Computed values

Crystal; Space group; System; Method; Average DOS within approximately ±0.4 eV of the Fermi level [states/eV per atom]
monoclinic Zr₄GaGe₇; C2; point defect Pb_Ga, site fraction 1/4; SOGGA; 0.241
monoclinic Y₈P₃S₄; C2/m; neutral point defect V_Y (next to 3 P and 3 S), 30-atom simulation cell; BEEF-vdW; 0.357